Calculated properties

* methylated amorphous SiO2 (a model of SiOCH), with 2.8 Si-CH3 and 1.4 OH per nm², reaction O-[C3H9Si]* + HfCl4 → O-HfCl3* + [C3H9Si]Cl at a full inhibitor layer of (dimethylamino)trimethylsilane (bound by SiMe3(NMe2) + H* → SiC3H9* + C2H7N; 0.7 per nm²), 1.45 nm² cell, gas at 10 Pa: transition-state theory on optB88-vdW//r2SCAN+rVV10 (remark: not checked against measurements; one patch of a glass that a learned potential made; the slab may have a lower form; with estimated vibrations) log10 of the net rate per site in s⁻¹, ignoring competing reactions (150 °C) -9.6, log10 of the net rate per site in s⁻¹, ignoring competing reactions (250 °C) -7.8, log10 of the net rate per site in s⁻¹, ignoring competing reactions (350 °C) -6.5
* a-Si3N4 surface bearing 4.3 NH2 groups and 4.3 NH groups per nm², reaction Ru(dmbd)(CO)3 → Ru(dmbd)(CO)2* + CO (Ru(dmbd)(CO)3 = tricarbonyl(2,3-dimethylbutadiene)ruthenium) at a full inhibitor layer of acetylacetone (enol) (bound by Hacac + NH2* → C5H7O2* + NH3; 3.4 per nm²), less one molecule per cell,, 1.16 nm² supercell, gas pressure 10 Pa: transition-state theory on r2SCAN+rVV10 (remark: not checked against measurements; a higher saddle may lie on the way; a spectator ligand has slipped on or left its metal; from a constrained structure, not a true saddle; its edge-sharing tetrahedra may be unusually reactive; one patch of a glass that a learned potential made; the constraint may raise the top; the slab has a lower form; the true top may be higher; with estimated vibrations) log10 of the net rate per site in s⁻¹, ignoring competing reactions (150 °C) -36.2, log10 of the net rate per site in s⁻¹, ignoring competing reactions (250 °C) -29.4, log10 of the net rate per site in s⁻¹, ignoring competing reactions (350 °C) -24.7
* bare Ru(0001), reaction [C5H14NSi]* + HfCp(OMe)3 → OMe* + [C5H14NSi]Hf(C5H5)(OMe)2* (HfCp(OMe)3 = (cyclopentadienyl)trimethoxohafnium) at a full inhibitor layer of (dimethylamino)trimethylsilane (bound by SiMe3(NMe2) → SiC5H14N* + ½ H2; 1.9 per nm²), 1.57 nm² cell, gas at 10 Pa: transition-state theory on rev-vdW-DF2//r2SCAN+rVV10 (remark: not checked against measurements; an unconfirmed saddle; the product can fall back, so it assumes a further step that takes 1 s; with estimated vibrations) log10 of the net rate per site in s⁻¹, ignoring competing reactions (150 °C) -28.7, log10 of the net rate per site in s⁻¹, ignoring competing reactions (250 °C) -27.0, log10 of the net rate per site in s⁻¹, ignoring competing reactions (350 °C) -25.8
* amorphous HfO2 with 6.7 OH per nm², reaction O-H* + Hf(MeCp)2Me(OMe) → O-Hf(MeCp)2Me* + MeOH (Hf(MeCp)2Me(OMe) = methoxo(methyl)bis(methylcyclopentadienyl)hafnium) at a full inhibitor layer of (dimethylamino)trimethylsilane (bound by SiMe3(NMe2) + H* → SiC3H9* + C2H7N; 2.5 per nm²), less one molecule per cell,, 1.19 nm² cell, gas at 10 Pa: transition-state theory on rev-vdW-DF2//r2SCAN+rVV10 (remark: not checked against measurements; one patch of a glass that a learned potential made; with estimated vibrations) log10 of the net rate per site in s⁻¹, ignoring competing reactions (150 °C) -14.0, log10 of the net rate per site in s⁻¹, ignoring competing reactions (250 °C) -12.4, log10 of the net rate per site in s⁻¹, ignoring competing reactions (350 °C) -11.2
* a-Al2O3 with an OH site density of 7.2 sites/nm², reaction O-H* + Mo(NMe2)4 → O-Mo(NMe2)3* + HNMe2 (Mo(NMe2)4 = tetrakis(dimethylamido)molybdenum) at a full inhibitor layer of aniline (bound by aniline + OH* → C6H6N* + H2O; 4.5 per nm²), 1.11 nm² supercell, gas pressure 10 Pa: transition-state theory on HSE06-D3(BJ)//r2SCAN+rVV10 (remark: not checked against measurements; from a constrained structure, not a true saddle; its electronic state is in doubt; one patch of a glass that a learned potential made; other bonds change too; the final products' energy is unknown; the slab has a lower form; with estimated vibrations) log10 of the net rate per site in s⁻¹, ignoring competing reactions (150 °C) -132.4, log10 of the net rate per site in s⁻¹, ignoring competing reactions (250 °C) -108.1, log10 of the net rate per site in s⁻¹, ignoring competing reactions (350 °C) -91.6
* bare W(110), reaction [I]* + HfCl4 → Cl* + [I]HfCl3 at a full inhibitor layer of iodoethane (bound by EtI → C2H4* + I* + ½ H2; 2.7 per nm²), 1.48 nm² cell, gas at 10 Pa: transition-state theory on optB88-vdW//r2SCAN+rVV10 (remark: not checked against measurements; no saddle was found; the products lie above the transition state; with estimated vibrations) log10 of the net rate per site in s⁻¹, ignoring competing reactions (150 °C) -4.5, log10 of the net rate per site in s⁻¹, ignoring competing reactions (250 °C) -2.7, log10 of the net rate per site in s⁻¹, ignoring competing reactions (350 °C) -1.6